adsorbate-free Ir(111), band of the Ta-Cl stretch of Cl bonded to Ta (one mode per cell) at the reacting site after the step TaCl5 → TaCl4* + Cl*, 1.0 nm² cell; rev-vdW-DF2 (remark: such values missed their lab check in r2SCAN+rVV10; the product may have lower forms); harmonic wavenumber: 367 cm-1
α-cristobalite SiO2(101) with a single-silanol density of 4.9 nm⁻², band of the O-H stretch of weakly hydrogen-bonded OH bonded to Si (4 modes per cell) at the reacting site before the step O-MoOCl3* + H2O → O-MoOCl2(OH)* + HCl (earlier: MoOCl4 binds at O-H and loses Cl as HCl), 1.6 nm² cell; GGA-PBEsol (remark: such values missed their lab check in r2SCAN+rVV10); harmonic wavenumber (intensity-weighted mean): 3593 cm-1
process H2O + Hf(NH2)3(NHHf(NH2)3) → Hf(NH2)4 + Hf(OH)(NH2)3 in the aqueous phase, undissociated molecules at 1 mol/L in pure water, no explicit solvent; ωB97M-V/C-PCM//B3LYP-D4 (remark: checked against only a few measurements); Gibbs energy of reaction at 25 °C: -59.7 kJ/mol
a-In–Ga–Zn–O with cation ratio In:Ga:Zn = 2:1:2, In atom (bonded to 5 O; 3.66 Å from the defect) at an O vacancy (charge +2; the missing O was bonded to 2 In and 1 Zn; nearest metals In at 2.3 Å, Zn at 2.6 Å, Zn at 2.8 Å, In at 2.9 Å and Zn at 3.2 Å); r²SCAN (remark: such values missed their lab check, which had only other elements; a learned potential made the glass); quadrupole coupling C_Q of ¹¹⁵In: 278 MHz; field-gradient asymmetry η: 0.37
GaF3(01-12), fivefold site, ligand transfer F* + SiCl2(CH3)2 → Cl* + SiFCl(CH3)2, which hands Cl to a top Ga atom (originally bonded to 5 F), 2.01 nm² cell; ωB97M-V//r2SCAN+rVV10 (remark: not checked against measurements); energy of the most strongly bound state found (relative to the separated reactants): -2.06 eV
chlorine-on-oxygen substitutional defect in InGaZnO4 (amorphous, 270 K/ps cooling), at an O site originally bonded to Ga at 1.90 Å, Ga at 2.04 Å, In at 2.12 Å, In at 2.30 Å; HSE (remark: a learned potential made the glass; not checked against measurements; one site in one model; includes a lasting rearrangement of the glass); Fermi level, counted upwards from the conduction band minimum, at which the ion takes two electrons and parts into a neutral O vacancy and a distant ion (charge +1): 0.31 eV
gaseous MoHF3, name: trifluorohydridomolybdenum; G0W0@ωB97X-D3(BJ)//ωB97X-D3(BJ) (remark: not checked against measurements); binding energy of occupied level 1 (counted from the highest, with levels of like energy grouped): 9.9 eV; binding energy of occupied level 2 (counted from the highest, with levels of like energy grouped): 12.7 eV; binding energy of occupied level 3 (counted from the highest, with levels of like energy grouped): 13.1 eV; binding energy of occupied level 4 (counted from the highest, with levels of like energy grouped): 15.3 eV; binding energy of occupied level 5 (counted from the highest, with levels of like energy grouped): 15.7 eV; binding energy of occupied level 6 (counted from the highest, with levels of like energy grouped): 16.6 eV
CH3CH2CH3(a) → CH3CH2CH2(a) + H(a) on CoSi2(110)-Co/Si; r2SCAN+rVV10//rev-vdW-DF2 (remark: the same calculation in rev-vdW-DF2 missed its lab check); activation barrier from the adsorbed reactant: 1.00 eV; energy of the transition state relative to the gas-phase reactant: 0.58 eV
monoclinic zirconium dioxide (P21/c), (Ge(Zr) + Ge(Zr)) complex, charge -2, atom: Ge with 3 O at 1.93 to 2.03 Å, part of the defect; r²SCAN; Bader charge of Ge (ground state): 1.41 e
cleavage of the Ge-Ge linkage in the Ge cluster model GeH(GeH3)(OH)-GeH3 by aqueous HF together with H3O⁺, 3 further explicit waters, etchant at 1 mol/L, its parts already together, associative path; ωB97M-V/SMD//B3LYP-D4 (remark: this method missed its lab check; the change with temperature is unreliable; ωB97M-V's barriers for Ge and SiGe are far above those from measured etch rates); Gibbs energy barrier at 80 °C (largest rise from the reactants or any minimum reached first): 149.2 kJ/mol; log10 of the Eyring rate per bond in s⁻¹ (80 °C, 1 mol/L of preassociated etchant): -9.2
low-k OSG Si-C scission by F⁻(aq) with NH4⁺(aq) (cluster model Si(OH)F2-CH3), 3 further explicit waters, etchant at 1 mol/L, its parts already together, associative path; LC-ωPBE-D3(BJ)/SMD//B3LYP-D4 (remark: this method missed its lab check); Gibbs energy barrier at 25 °C (largest rise from the reactants or any minimum reached first): 154.4 kJ/mol; log10 of the Eyring rate per bond in s⁻¹ (25 °C, 1 mol/L of preassociated etchant): -14.3
O vacancy near the SiO2/Si0.75Ge0.25(110) interface, Si0.75Ge0.25 coherently strained to Si, 4.3 Å into the amorphous SiO2 from interface 1, at a site bonded to 2 Si; HSE (remark: one site in one model; one charge is only metastable; this method missed its lab check; includes rebonding); mass-weighted displacement ΔQ between the charge states (+1/0): 13.8 amu^½ Å
SiCl4(ads) → SiCl3(ads) + Cl(ads) on TaSi2(10-12) (Si termination, Br precoverage 6.5 nm⁻²), 1.53 nm² cell; harmonic transition-state theory on RPBE//rev-vdW-DF2 (remark: the barrier may be too high, as the path starts above the reactants' lowest state; the layer rearranges into a higher form than its reference, and a lower one may exist; DFT didn't follow the whole path; may be too fast, as any rise to the separated fragments isn't counted); log10 of the reaction probability per collision from the gas (300 °C, if the layer doesn't block it): -35.5
gaseous Sn(allyl)Cl3, name: (allyl)trichlorotin; binary-encounter-Bethe (BEB) theory on G0W0 levels//ωB97X-D3(BJ) (remark: this method missed its lab check); peak total electron-impact ionization cross section: 21.4 Å²
a bilayer of GaSe-type Ga2SSe (S-Ga-Ga-Se from the bottom) on SnS2 in AbC BccB stacking, sites lettered from the bottom, anions in capitals, strained to a common lattice; HSE06 on r2SCAN+rVV10 geometries (remark: not checked against measurements); computed band gap: 1.63 eV
gallium(III) oxide (Ga2O3) (R-3c), (0001) surface plane, corundum-type structure, 17.9 Å slab, relaxed in the 1×1 cell, cut between atomic planes 0.60 Å apart, with Ga outermost on both sides, for the outermost Ga atom; r²SCAN; outward displacement from the bulk site: -0.70 Å; lateral displacement from the bulk site: 0.00 Å; Bader charge: 1.84 e; shortest Ga-O distance: 1.776 Å